Within HSE06 ΔSCF on r2SCAN geometries, an O atom (neighbours Ga at 1.80 Å (which has 4 O), In at 2.15 Å (6 O), In at 2.16 Å (6 O); 3.25 Å from the defect) at an O vacancy holding two H (charge 0; as two H on metals; the missing O was bonded to 2 In and 2 Ga; nearest metals Ga at 2.0 Å, Ga at 2.0 Å, In at 2.6 Å, In at 2.6 Å and Ga at 3.5 Å) in amorphous In-Ga oxide (In:Ga = 2:1) (remark: not checked against measurements; a learned potential made the glass) is found to have a ΔE$_B$(O 1s) with respect to the pristine-film O average of 0.07 eV.

Within LAK on r2SCAN geometries, an O vacancy holding one H (charge 0; as H on metal; the missing O was bonded to 2 Ga and 1 Zn; nearest metals Ga at 1.8 Å, Ga at 1.8 Å, Zn at 1.9 Å, Zn at 3.3 Å and Zn at 3.4 Å) in non-crystalline Ga-Zn oxide of metal composition Ga:Zn = 1:5 (remark: not checked against measurements; a learned potential made the glass; it may ionize in a larger cell; this form is never the stable one in HSE06) is found to have an rms width of the whole ESR spectrum from In, Ga and H hyperfine coupling of 125.1 mT, a root-mean-square width of the entire electron spin resonance spectrum arising from indium, gallium and hydrogen hyperfine interactions (neglecting the nucleus that broadens it most) of 2.7 mT and a normalized participation ratio of the spin density (~150-atom cell) of 0.031.

Within r2SCAN molecular dynamics, the recoil ejection of O from the surface of initially clean W(110) with 10.6 O atoms added per nm² (single trajectory, topmost O bonded to 3 W atoms of the slab and given 7.486 eV of kinetic energy along the outward normal, 0.85 nm² supercell, T = 0 K) is found to have a peak retarding force on the recoiling oxygen atom of 5.80 eV/Å, an upward displacement of the O atom at maximum force of 0.71 Å, a θ$_{exit}$ (from the surface normal, as the O comes clear) of 10 degrees, a parallel kinetic energy E$_∥$ of O on clearing the surface of 0.01 eV, a slab KE as O clears the surface of 0.13 eV and a maximum atomic displacement in the slab as the O atom clears the surface of 0.12 Å.

Within PBEsol ΔSCF on r2SCAN+rVV10 geometries, an S atom (bonded to H and C, and to 2 Cu of the surface) of intact adsorbed EtSH on bare Cu(100) (coverage 0.99 per nm²) (remark: its lab check passed, but had no case like this) is found to have a S 2p3/2 BE (vs. E$_F$, one-point calibration to experiment) of 163.97 eV.

Si(OEt)4 adsorbed on bare Pd(111) (associative (non-dissociative) adsorption at 0.95 nm⁻²) was studied in r2SCAN+rVV10, where its min. d(O–Pd), adsorbate O to surface Pd equals 2.47 Å, its largest change in C-O bond length on adsorption equals 0.018 Å and its largest change in C-H bond length on adsorption equals 0.010 Å.

Within r2SCAN on HSE06 geometries, the $\mathrm{Mn_{Ga}}$ defect in zinc blende GaAs (space group F-43m, #216) (charge 0, spin 2, about C3v symmetry, nucleus: Ga with 4 As at 2.45 to 2.46 Å, 4.0 Å from the atom with the most spin, mean of 3 alike) is found to have a spin-up minus spin-down electron count in the atom's Voronoi cell of 0.004 electrons.

The band of the antisymmetric Si-C stretch of CH3 bonded to Si (mixed with the rock of CH3 bonded to Si; one mode per cell) at the reacting site after the step O-H* + SiMe3(NMe2) → O-SiMe3* + HNMe2 on hydroxylated MgO(111) with 13.1 bridging OH groups per nm² (computational cell 0.9 nm² in area) was studied in r2SCAN+rVV10 (remark: the product may have lower forms), where its assigned motion's contribution to the vibrational band equals 71 %.

Within r2SCAN, an O atom (neighbours Ga at 1.83 Å (which has 4 O), Zn at 2.03 Å (4 O), In at 2.10 Å (6 O)) in amorphous In-Ga-Zn-O (In:Ga:Zn = 1:3:6) (defect-free, melt-quenched sample 7) (remark: not checked against measurements; a learned potential made the glass) is found to have an initial-state O 1s core-level binding energy shift relative to the O average in the defect-free film of -0.32 eV.

Within HSE06, an O vacancy with 2 N in place of 2 O beside it near the interface of amorphous ZrO2 on amorphous Al2O3 (0.1 Å into the amorphous Al2O3 from interface 1) (remark: one site in one model; the defect moves or rebonds away from this site) is found to have a total spin magnetization in charge state -1 of 1 μB and a peak single-atom spin from Hirshfeld population analysis, on Zr, in the -1 charge state of 0.53 μB.

Within ωB97M-V/SMD//B3LYP-D4, the breaking of the V-O bond in a cluster model of V$_2$O$_5$, VO(OH)$_2$-OVO(OH)$_2$, on reaction with HF$_2$⁻ in the aqueous phase (3 added explicit waters, c(etchant) = 1 mol/L, via initial addition of the new group to the metal) (remark: this method missed its lab check; includes the metal's uptake of water; the metal may hold too few waters; forms with a further bridge, which can be much lower, were left out) is found to have an electronic reaction energy from the separated reactants to the third intermediate, bond whole, new non-water group on the metal of -71.5 kJ/mol and an electronic energy of TS4 (V–O bond cleavage) relative to the separated reactants of -73.8 kJ/mol.

gaseous Ta(OH)4 (name: tetrahydroxotantalum) was studied in binary-encounter-Bethe (BEB) theory on G0W0 levels//ωB97X-D3(BJ) (remark: not checked against measurements), where its k$_{iz}$ (Maxwellian, T$_e$ = 2 eV) equals 6.4e-16 m³/s, its k$_{iz}$ (Maxwellian, T$_e$ = 3 eV) equals 3.6e-15 m³/s, its k$_{iz}$ (Maxwellian, T$_e$ = 5 eV) equals 2e-14 m³/s and its k$_{iz}$ (Maxwellian, T$_e$ = 10 eV) equals 9.3e-14 m³/s.

Within HSE06, the $\mathrm{La_{Si}}$ defect in Si$_2$CN$_4$ (space group Aea2, #41) (remark: this charge state isn't settled) is found to have a d$_{min}$(La–N), q = +3 of 2.30 Å, an off-center displacement of La (charge state +3) of 2.35 Å, a d$_{min}$(La–N), q = +1 of 2.30 Å, an off-center displacement of La (charge state +1) of 1.47 Å, a d$_{min}$(La–N), q = 0 of 2.31 Å and an off-center displacement of La (charge state 0) of 1.30 Å.

Within optB88-vdW//rev-vdW-DF2, the reaction SiH2I* → SiH2* + I* on Si/Ti-terminated Ti5Si3(0001) (remark: the same calculation in rev-vdW-DF2 missed its lab check; the program warned about an electronic state; a lower path, on which other bonds change too, may exist; a much lower path may exist; no saddle was found on the path) is found to have an E$_a$ along the proposed path (from the adsorbed reactant) of 1.13 eV.

Within HSE06 on r2SCAN+rVV10 geometries, polar orthorhombic (Pca21) Hf0.25Zr0.75O2 with Ba on 3.12% of the cation sites and compensating vacancies on 1.56% of the O sites (stress-free, one quasi-random Zr24Hf7BaO63 cell, uniform polarization reversal through the tetragonal structure) (remark: not checked against measurements; the tetragonal structure is distorted; the reversed state isn't stable) is found to have a kinetic barrier to reach the tetragonal polymorph of 28.8 meV per formula unit.

Within HSE06 at r2SCAN's lattice, the ($\mathrm{Si_{Hf}}$ + $\mathrm{Zr_{Hf}}$) complex in m-HfO$_2$ (charge -1, C1 symmetry, local vibrational mode: the 2nd highest of 2, mainly a stretch of O-Si) (remark: its lab check passed, but had no case like this; may lie within the host's longitudinal optical band) is found to have a ν$_{harm}$ of 854 cm⁻¹.

gold interstitial in hydrogenated SiCN glass, 39 at.% hydrogen (cell average, taking the minimum-energy configuration from each cell) was studied in r2SCAN+rVV10 on r2SCAN geometries (remark: not checked against measurements; the glass is a bond-switching model), where its transition level (1+/1-) above E$_v$ equals 1.46 eV.

hexagonal ZnO (P63mc) with Mn substituting for 6.25% of the Zn atoms (2.6×10²¹ cm⁻³) (neutral dopants in a periodic supercell, undoped r2SCAN lattice parameters, without SOC) was studied in r2SCAN (remark: not checked against measurements; the valence band edge is ill-defined), where its calculated E − E$_{VBM}$ of the second-lowest majority-spin impurity band in the gap, band average equals 0.87 eV, its calculated lower edge of the second-lowest majority-spin in-gap impurity band relative to the valence band maximum equals 0.58 eV, its calculated E$_{top}$ − E$_{VBM}$ of the second-lowest majority-spin impurity band in the gap equals 1.13 eV, its occupation of the second-lowest majority-spin in-gap impurity band equals 100 %, its second-lowest majority-spin in-gap impurity-band weight on Mn equals 68 % and its weight of the second-lowest majority-spin in-gap impurity band on the atoms neighboring Mn equals 23 %.

the reaction EtCpH* → (EtCp)* + H* on Si-terminated NiSi2(111) precovered with 13.0 Si per nm² (1.15 nm² cell, EtCpH: 1-ethylcyclopentadiene) was studied in harmonic transition-state theory on r2SCAN+rVV10//rev-vdW-DF2 (remark: the same calculation in rev-vdW-DF2 missed its lab check on clean surfaces' barriers; the surface itself rearranges; the layer rearranges into a higher form than its reference, and a lower one may exist; the barrier may be too high, as the path starts above the reactants' lowest state), where its log10 of the reverse rate constant in s⁻¹ at 300 °C, per site at unit coverages equals 2.5.

The ($\mathrm{F_{O}}$ + $\mathrm{Mg_{Ga}}$) complex in beta-Ga$_2$O$_3$ (space group C2/m, #12) (charge +1, spin 1/2, on the O site with 3 Ga at a mean 1.91 Å and the Ga site with 6 O at a mean 2.00 Å, about C1 symmetry, nucleus: O with 3 Ga at 1.85 to 1.93 Å, 2.77 Å from the atom with the most spin) was studied in HSE06, where its ¹⁷O HFC principal value A$_{ii}$ (lowest in magnitude) equals 1.09 MHz, its ¹⁷O principal hyperfine coupling constant (middle by magnitude) equals 1.24 MHz, its ¹⁷O HFC principal value A$_{ii}$ (greatest in magnitude) equals -15.4 MHz and its core-polarization contribution to the ¹⁷O isotropic hyperfine coupling constant equals 4.32 MHz.

initially bare 4H-SiC(11-20), after adsorbing 0.9 HF per nm² (1.07 nm² cell) was studied in HSE06//r2SCAN+rVV10 (remark: r2SCAN+rVV10 missed its lab check on level shifts), where its E$_v$ of the slab's upper half relative to E$_{vac}$ equals -5.99 eV and its local LUMO energy in the slab's upper half (vacuum level as zero) equals -4.41 eV.

An ordered substitutional alloy with Cr occupying 1/16 of the Mo sites in Mo (space group Im-3m, #229) (uncharged Mo$_{15}$Cr ordered cell, symmetry Pm-3m, pulled along [100] under uniaxial stress) was studied in r2SCAN (remark: run without spin, though a magnetic state lies lower at the highest stress), where its volume change at 12.5% tensile strain equals 5.2 %, its volume change at 13.8% tensile strain equals 5.3 % and its volume change at 15% tensile strain equals 5.3 %.

the elementary step cyclo[CCCH$_2$CH$_2$CCCH$_2$CH$_2$]* → cyclo[CCCH$_2$CH$_2$CCCH$_2$CH]* + H* on the Ir(100) surface was studied in r2SCAN+rVV10//rev-vdW-DF2 (remark: the same calculation in rev-vdW-DF2 missed its lab check), where its forward activation barrier from the adsorbed reactant equals 0.66 eV.

The ($\mathrm{Zn_{Si}}$ + $\mathrm{C_{i}}$) complex in diamond cubic Si (net magnetization 0 μB (q = 0), 1 μB (q = -1), metastable geometry for q = -1) was studied in r2SCAN (remark: it has rearranged away from the named sites; the same atoms are lower as another defect; one charge would lose its carrier to a band; such barriers missed their lab check, and real ones can be far lower), where its E$_b$ (Marcus), electron capture, q = 0 equals 0.09 eV.

Mg- and W-codoped o-Hf$_{0.5}$Zr$_{0.5}$O$_2$ (Pca2₁), Mg at 6.25% and W at 6.25% of the cation sublattice (fully relaxed, single Hf$_{14}$Zr$_{14}$Mg$_2$W$_2$O$_{64}$ SQS) was studied in PBEsol (remark: not checked against measurements), where its unit-cell parameter a equals 5.234 Å, its unit-cell edge b equals 5.013 Å and its lattice parameter c equals 5.045 Å.

Within LDA, the Ba$_4$Hf$_3$O$_{10}$ member of the Ruddlesden-Popper homologous series (monodomain epitaxial (001) film, misfit strain 0%, I4/mmm symmetry, a ≤ b in the ideal RP setting, at 0 K and constant strain) (remark: not checked against measurements; its symmetry isn't settled) is found to have a secant permittivity along the film normal between ±1 MV/cm of 25.7, an out-of-plane polarization change ΔP$_⊥$ under an applied field of 1 MV/cm of 2.18 μC cm⁻² and an out-of-plane energy storage density at 1 MV/cm of 1.09 J/cm³.

the aqueous cleavage of the Ge-Si bond of GeH-Si at a corner of a ten-atom cage cut from silicon and capped with H, as on a (111) face, with Si elsewhere (a cluster model of SiGe) by OH⁻ (with 3 extra water molecules treated explicitly, 1 mol L⁻¹ etchant, direct pathway involving no adduct) was studied in PBE0-D3(BJ)/SMD//B3LYP-D4 (remark: this method missed its lab check; the change with temperature is unreliable; ωB97M-V's barriers for Ge and SiGe are far above those from measured etch rates), where its log10(k$_{Eyring}$/s⁻¹) per bond at 80 °C with 1 mol/L etchant equals -7.2.

The band of the Si-H stretch of SiH3 bonded to O (the highest in wavenumber of 3 such; one mode per cell) at the reacting site before the step O-H* + O-SiH3* → (O)2SiH2* + H2 (earlier: SiH3(NiPr2) binds at O-H and loses NiPr2 as HNiPr2) on amorphous InGaZnO$_4$ surface with 6.9 OH groups per nm² (computational cell 1.2 nm² in area) was studied in r2SCAN+rVV10 (remark: one small patch, and a learned potential made the glass), where its mean length of the bonds involved in the stretch equals 1.480 Å and its longitudinal Cartesian force constant between the bonded atoms equals 16.8 eV/Å².

An O atom (bonded to 1 In, 1 Ga and 1 Zn; 3.17 Å from the defect) at an O vacancy (charge +2; the missing O was bonded to 1 In, 2 Ga and 1 Zn; nearest metals In at 2.4 Å, Ga at 2.5 Å, Zn at 2.7 Å, Ga at 2.8 Å and Zn at 3.2 Å) in amorphous In-Ga-Zn-O (In:Ga:Zn = 1:4:1) was studied in LAK on r2SCAN geometries (remark: such values missed their lab check; a learned potential made the glass; includes a lasting rearrangement of the glass), where its oxygen-17 quadrupolar coupling C_Q equals 4.82 MHz.

Ge_W in a-W$_2$C (average over sites) was studied in RPBE on r2SCAN geometries (remark: not checked against measurements; a learned potential made the glass; only 2 sites gave a value; sites were chosen for an easy hop of the host's atom), where its hopping barrier to a neighbouring vacant W site equals 0.52 eV.

Within r2SCAN, an O atom (bonded to 1 In and 3 Zn; to 2 In and 2 Zn without the defect; 3.66 Å from the defect) at an O vacancy holding one H (charge -1; as H on metal; the missing O was bonded to 3 In; nearest metals In at 1.7 Å, In at 2.3 Å, In at 2.5 Å, In at 3.0 Å and In at 3.0 Å) in non-crystalline In-Zn oxide of metal composition In:Zn = 2:1 (remark: such values missed their lab check; a learned potential made the glass; the structure isn't a minimum in HSE06; it may ionize in a larger cell; metals trap two of the electrons, and in HSE06 such forms are almost never as stable as charge +1) is found to have an oxygen-17 quadrupolar coupling C_Q of 3.99 MHz and an asymmetry η$_Q$ of the quadrupole coupling tensor of 0.49.

The reaction O-H* + O-Ga(NMe2)2* → (O)2Ga(NMe2)* + HNMe2 (later ligand exchange; following O-H* + Ga(NMe2)3 → O-Ga(NMe2)2* + HNMe2; the grafted Ga is bonded to one O and one OH of the surface) on amorphous SiO2 with 4.1 OH per nm² (1.45 nm² cell) was studied in r2SCAN+rVV10 (remark: this method missed its lab check on barriers; one patch of a glass that a learned potential made; the path ends above the lowest product, and the step's own rise may be far lower; the starting surface has a lower form), where its largest energy rise from any state to any later state along the reaction coordinate, including product desorption equals 2.44 eV.

The reaction O-H* + AlMe2(OiPr) → O-AlMe(OiPr)* + CH4 (first ligand exchange) on Ge(100)-(2×1), with one OH and one H on each dimer, and every OH on the same side of the row (1.28 nm² cell) was studied in rev-vdW-DF2//r2SCAN+rVV10 (remark: not checked against measurements), where its adsorption energy of the reactant before it reacts (negative values mean binding) equals -1.73 eV, its E(separated products) − E(separated reactants) equals -1.94 eV, its reaction energy at the most stable site found, from separated reactants to separated products equals -2.52 eV, its pre-desorption reaction energy, from separated reactants to adsorbed products equals -2.07 eV and its desorption energy of the gas-phase product equals 0.13 eV.